Calculated properties

- dissociation of adsorbed SiH$_2$Cl$_2$ into SiHCl$_2$* and H* on Si-terminated NbSi$_2$(10$\bar{1}$2) bearing 7.8 CH$_3$O per nm², slab cell with a surface area of 1.53 nm²: harmonic transition-state theory on rev-vdW-DF2 (remark: this method missed its lab check on clean surfaces' barriers; the surface itself rearranges; the saddle has no imaginary mode on a rigid slab; the layer rearranges into a higher form than its reference, and a lower one may exist) log10(k$_{rev}$/s⁻¹) at 300 °C, per site at unit coverages 6.9
- aqueous Si-O scission with F⁻ as the etching species (Si(OH)$_2$F-OSiH$_3$ cluster for SiO$_2$), 2 additional explicit H₂O, etchant at 1 mol L⁻¹, associative reaction path: PBE0-D3(BJ)/SMD//B3LYP-D4 (remark: this method missed its lab check; the change with temperature is unreliable) log10 of the per-bond transition state theory rate in s⁻¹ at 80 °C in 1 M etchant 5.4
- diamond cubic silicon, tellurium–selenium defect pair (TeSi–SeSi), charge +1, spin 1/2, about C3v symmetry, nucleus: Se with 3 Si at 2.41 to 2.42 Å, part of the defect, 2.41 Å from the atom with the most spin: DD-PBE0 on HSE06 geometries (remark: probably depends on the cell's size; sensitive to the k-mesh; the isotropic part lacks core polarization) isotropic part of the ⁷⁷Se hyperfine interaction 769 MHz, axial part b of the ⁷⁷Se hyperfine interaction (A∥ = a$_{iso}$ + 2b) 14.3 MHz
- Σ3 (112)[1$\bar{1}$0] symmetric tilt CSL boundary in CsCl-type RhAl with Al substituted by Ni, energetically preferred site, 0.87 nm² of boundary area per solute atom: DFT (r2SCAN) shortest Ni-Al distance from the solute 2.37 Å, shortest Ni-Rh distance from the solute 2.60 Å, Bader charge on the Ni solute atom -0.22 e, on-site moment of the Ni solute by Hirshfeld population analysis 0.40 μ_B, Ni solute Voronoi volume 13.7 Å³
- antipolar orthorhombic (Pbca) ZrO2 with Si on 6.25% of the cation sites and Ce on 6.25% of the cation sites, stress-free, one quasi-random Zr28Si2Ce2O64 cell: r2SCAN+rVV10 (remark: not checked against measurements) energy relative to the polar orthorhombic Pca2_1 phase 3.7 meV per formula unit
- breaking of the Mo-O bond in a cluster model of MoO$_3$, MoO$_2$(OH)-OMoO$_2$OH, on reaction with HF in the aqueous phase, no additional explicit waters, 1 M etchant, path with the incoming group binding the metal first: LC-ωPBE-D3(BJ)/SMD//B3LYP-D4 (remark: this method missed its lab check; the change with temperature is unreliable; the metal has fewer neighbors than in many solids, so may react far more easily than its film; the metal may hold too few waters; ωB97M-V's barriers on metals are below measured ones; forms with a further bridge, which can be much lower, were left out) log10 of the per-bond transition state theory rate in s⁻¹ at 80 °C in 1 M etchant 5.6
- HCHO adsorbate on Ru(0001) with a preadsorbed chd density of 1.9 nm⁻², 1.59 nm² cell, chd: 1,3-cyclohexadiene: RPBE//rev-vdW-DF2 (remark: the same calculation in rev-vdW-DF2 missed its lab check on clean surfaces) adsorption energy ΔE$_{ads}$ (exothermic negative) -0.50 eV
- monoclinic hafnia, tantalum–nitrogen defect pair (TaHf–NO), O sublattice position coordinated by 3 Hf atoms, mean separation 2.08 Å, total spin magnetization 1 μB (charge state +3), 0 μB (charge state +2), metastable state of the +2 defect: DFT (r2SCAN) (remark: one charge is never the lowest (negative U); the pair isn't bound at some charges; this method missed its lab check) charge-state transition level (2+/3+) referenced to the VBM 1.01 eV, charge-state transition level (2+/3+) under the CBM 3.58 eV
- splitting of Al(CH$_3$)$_2$Cl* into Al(CH$_3$)Cl* and CH$_3$* on the aluminum-terminated (110) face of Al$_3$Ta already carrying 5.7 adsorbed iodine atoms per square nanometer, slab cell with a surface area of 1.4 nm²: rev-vdW-DF2 (remark: the surface itself rearranges; the saddle is mainly another motion than the bond's breaking) Al-C bond length in the transition state (breaking bond) 1.95 Å, modulus of the imaginary harmonic frequency of the transition structure on a rigid slab 16 cm-1, net Bader charge of the adsorbate at the transition state -0.15 e
- aqueous conversion of [Sn(CH2N5)(OH)(H2O)2] (seesaw, singlet, ligand bound by 1 ring N) to [Sn(CH3N5)(OH)2] (trigonal pyramidal, singlet, ligand bound by 1 ring N, protonated at ring N), balanced by liquid water; ligand, in any protonation state: 5-aminotetrazolate: ωB97M-V/SMD//B3LYP-D4 with 12 explicit outer waters and a learned potential's vibrations (remark: not checked against measurements; unsure by about 10 kJ/mol) standard Gibbs energy change at 25 °C 10.0 kJ mol⁻¹
- corundum (aluminum oxide), magnesium–lanthanum defect pair (MgAl–LaAl), charge -1, atom: Al with 6 O at 1.79 to 1.99 Å, 2.8 Å from the defect: DFT (r2SCAN) ground-state Bader charge of Al 2.51 e, Bader charge difference Δq of Al (defective minus pristine crystal) 0.00 e
- diffusion of subsurface C toward the Si-terminated tetragonal WSi$_2$(112) surface, 1.2 C nm⁻², initial state: lowest-energy site 2.15–4.3 Å deep, final state: lowest-energy site ≤ 2.15 Å deep: r2SCAN+rVV10 on rescaled rev-vdW-DF2 geometries (remark: not checked against measurements; a host atom moved far off its site; the saddle leads to a state with a displaced host atom; not the effective barrier, as the route passes a lower minimum that would trap the atom) saddle-point energy relative to the initial site, ZPE not included 0.35 eV